Crystal; Case; Theory; dNN(Si–Zn) at q = -2 [angstrom]; Displacement of Si from the lattice site in charge state -2 [angstrom]
zinc telluride; Si on the Zn site; DFT-HSE06; 2.42; 2.25